First-principles data

Nb5 cluster on Ti(0001), most stable isomer lying flat on the surface / PBEsol (remark: the program warned about an electronic state; the slab's magnetism may be an artefact) / smallest Nb-Nb separation within the cluster: 2.65 Å / shortest distance to a surface Ti atom: 2.53 Å / net Hirshfeld spin moment of the cluster: 0.0 Bohr magnetons / adhesion energy relative to the free cluster frozen in its supported geometry (positive = bound): 19.99 eV
Nb_4/β-Si3N4(0001) (bare surface), lowest-energy 3D or upright configuration / r²SCAN+rVV10 (remark: an atom lies within the surface; the surface is metastable, as it has a lower form) / smallest Nb-Nb separation within the cluster: 2.56 Å / shortest distance to a surface N atom: 2.15 Å / cluster net charge from Bader analysis: 3.30 e / net Hirshfeld spin moment of the cluster: 0.0 Bohr magnetons / adhesion energy relative to the free cluster frozen in its supported geometry (positive = bound): 15.38 eV
SiO2(101)-supported Nb_3 (α-cristobalite phase, 2.4 –OSiMe3 and 2.4 –OH per nm² of surface), most stable isomer lying flat on the surface / r²SCAN+rVV10 (remark: may include a change of the surface itself; an atom lies within the surface) / smallest Nb-Nb separation within the cluster: 2.40 Å / shortest distance to a surface H atom: 2.03 Å / cluster net charge from Bader analysis: 1.25 e / net Hirshfeld spin moment of the cluster: 0.8 Bohr magnetons / adhesion energy relative to the free cluster frozen in its supported geometry (positive = bound): 2.24 eV
Nb_6 cluster on monolayer WS2, lowest-energy 3D or upright configuration / r²SCAN+rVV10 / smallest Nb-Nb separation within the cluster: 2.56 Å / shortest distance to a surface S atom: 2.43 Å / cluster net charge from Bader analysis: 2.12 e / net Hirshfeld spin moment of the cluster: 1.8 Bohr magnetons / adhesion energy relative to the free cluster frozen in its supported geometry (positive = bound): 6.63 eV